Computed values

crystal	system	method	remark	result
bare β-Si3N4(10-10)	N atom (bonded to 2 H and C, and to Si of the surface) of intact adsorbed aniline, coverage 0.76 per nm²	PBEsol ΔSCF on r2SCAN+rVV10 geometries	not checked against measurements; at best metastable, as a reacted form is lower; a bond of the surface opens	core-level N 1s binding-energy shift (relative to N bonded to 2 H and C in gaseous aniline) 3.20 eV
alpha-aluminum(III) oxide	Cu interstitial defect adjacent to N replacing O (Cu_{i}–N_{O}), charge 0, atom: N with 4 Al at 1.85 to 1.97 Å and 1 Cu at 1.92 Å, part of the defect	PBEsol ΔSCF on r2SCAN geometries	such values missed their lab check	core-level N 1s binding-energy shift (relative to N on O's site at charge -1) 1.16 eV